{"compound": "SrAu₉Zn₂", "space_group": "I4₁/amd", "method": "r²SCAN", "4d-projected local density of states at the Fermi level per eV per strontium atom": 0.39, "5d-projected local density of states at the Fermi level per eV per gold atom": 0.086, "3d-projected local density of states at the Fermi level per eV per zinc atom": 0.005}